Calculated properties

Li3YMg4 (space group P4/mmm), (104) facet; DFT-r2SCAN; surface energy: 0.8 J/m²
InSn2S4 (space group C2/m), (10-1) facet; r2SCAN+rVV10; surface energy: 0.2 J/m²
Zr4Ir (space group I4/m), (121) facet; DFT-r2SCAN; surface energy: 1.6 J/m²
CsHoTe2 (space group R-3m), (10-11) surface; r2SCAN+rVV10; surface energy: 0.5 J/m²